Simulation summary

Task: estimate the DFT-HSE06 result for interstitial F near the interface of amorphous Al2O3 on amorphous InGaZn4O7 (0.1 Å into the amorphous Al2O3 from interface 1, bonded to 1 Al + 1 Zn at charge +1, bonded to 2 Al at charge -1) (remark: one site in one model; a metastable level; the glass itself may hold the carrier; includes a wider rearrangement of the stack; the defect moves or rebonds away from this site; not converged with the cell's size; this method missed its lab check).
Answer: vertical level above valence band of amorphous InGaZn4O7 (charge 0 to -1) 2.13 eV, relaxation energy after the vertical transition (charge 0 to -1) 1.52 eV and mass-weighted displacement ΔQ between the charge states (0/-1) 3.6 amu^½ Å